| Formula | Space group | Case | Method | Remark | Result |
|---|---|---|---|---|---|
| CaMg(AsO4)F | C2/c | temperature: 300 | Boltzmann equation in the hybrid HSE06 | - | orientationally averaged κph at T = 300 K from the BTE with HSE06 force constants 2.08 W/(m K); κL along the lowest-κ direction at 300 K (HSE06, BTE) 1.88 W/(m K); ratio of largest to smallest principal lattice thermal conductivity at 300 K from the phonon Boltzmann equation at the HSE06 level 1.26; HSE06-BTE average phonon linewidth normalized by frequency at 300 K 4.41 %; coherence fraction κC/κL at 300 K (HSE06, BTE) 27.05 % |
| Y3InTe2 | C2/m, monoclinic | - | r²SCAN+rVV10 | - | V/N 29 A^3/atom |
| NbMo | Pm-3m, cubic | - | r2SCAN | - | incompressibility 227 GPa |
| Cu2MgSiSe2S2 | Pmn21, orthorhombic | - | r2SCAN | without LO-TO splitting | highest phonon wavenumber at q = 0 (without LO–TO splitting) 485 cm-1 |